Simulation summary

We ran PBE0-D3(BJ) on r2SCAN+rVV10 geometries on one Ne atom in amorphous La2Si2O7 network (at one cell's lowest site, centred 2.68 Å from the nearest atom of the undisturbed glass, closest contact Ne to O 2.73 Å) (remark: not checked against measurements; a learned potential made the glass) and found that its binding energy of the dissolved species in the host (free gas as zero, negative if bound) is 0.00 eV.